{"formula": "AlTiCN", "sg": "R3m", "xc": "GGA-PBEsol", "remark": "doubtful: it includes the strain energy of another functional's geometry", "formation enthalpy [eV/atom]": -1.03}
{"formula": "PZT 50/50 (Pb2ZrTiO6)", "sg": "P4mm, No. 99", "xc": "LDA", "remark": "doubtful: it includes the strain energy of another functional's geometry", "formation enthalpy [eV/atom]": -2.75}
{"formula": "PdSnTe2S2", "sg": "P2/m, No. 10", "xc": "r²SCAN", "formation enthalpy [eV/atom]": -0.25}
{"formula": "GeSiO4", "sg": "C222_1, No. 20", "xc": "GGA-PBEsol", "formation enthalpy [eV/atom]": -2.23}
{"formula": "Sn3ZnMn2Sr2", "sg": "I4mm, No. 107", "xc": "GGA-PBEsol", "formation enthalpy [eV/atom]": -0.04}
{"formula": "V3Ta2C5", "sg": "P-6m2, No. 187", "xc": "vdW-DF-cx", "remark": "doubtful: it includes the strain energy of another functional's geometry", "formation enthalpy [eV/atom]": -0.22}
{"formula": "InAu4Ge", "sg": "P-6m2, No. 187", "xc": "GGA-PBEsol", "remark": "doubtful: it includes the strain energy of another functional's geometry", "formation enthalpy [eV/atom]": 0.00}
{"formula": "W2O3S3", "sg": "Cmmm, No. 65", "xc": "GGA-PBEsol", "formation enthalpy [eV/atom]": -1.09}